Computed values

## HfTaFe₂Ga₁₀ (space group I4/mmm)
r²SCAN results
cell volume per atom: 15.4 A^3/atom